First-principles data

crystal & space group & functional & result \\
\hline
LiIr & P$\bar{6}$m2 & r²SCAN & real dielectric function ε$_1$(633 nm) 7.9; imaginary part of the dielectric constant at a wavelength of 633 nm 11 \\
CdAu$_2$O$_4$ & I4$_1$/a & HSE & calculated E$_g$ (direct) 2.97 eV; calculated band gap including spin-orbit coupling 2.98 eV; calculated SOC-corrected minimum direct gap 2.98 eV \\
Sc2Al3Ge & R-3m & r²SCAN & optical absorption per unit volume of a small spherical particle in water between 400 and 700 nm 11 μm²/μm³; optical absorption per unit volume of a small spherical particle in water between 700 and 1350 nm 3.2 μm²/μm³ \\
LaRuAl & Pnma & r²SCAN & ε$_2$ at 3 eV excluding the intraband (Drude) term 15; ε$_2$ at 5 eV excluding the intraband (Drude) term 7.3 \\
pentasodium aluminate & Pbca & r²SCAN & m$_e$*[001] 0.42 m₀; m$_e$*[010] 0.43 m₀; effective mass of electrons along the crystallographic a axis 0.43 m₀ \\
Rb$_2$TiTeSe$_2$ & Cmcm & r2SCAN+rVV10 & Te 5p PDOS per atom integrated over occupied states 4.9; occupied Te 5p band centre relative to the VBM -1.27 eV; Se 4p PDOS per atom integrated over occupied states 4.8; occupied Se 4p band centre relative to the VBM -2.23 eV \\
HgSb$_2$I$_6$ & P$\bar{3}$1m & r2SCAN+rVV10 & heat of formation -0.25 eV/atom \\
Sn$_6$TeSe$_5$ & C2/m & r2SCAN+rVV10 & Fermi-level density of states 0.002 per eV per atom \\